{"compound": "gallium indium oxide (GaInO3)", "space_group": "#161", "method": "DFT (PBE)", "a-axis length [Å]": 5.330, "c [Å]": 14.04, "calculated density [g/cm^3]": 6.705, "⟨dNN⟩ [Å]": 2.001, "shortest Ga–neighbor distance in the first coordination shell [Å]": 1.965, "distance from Ga to its farthest first-shell neighbor [Å]": 2.149}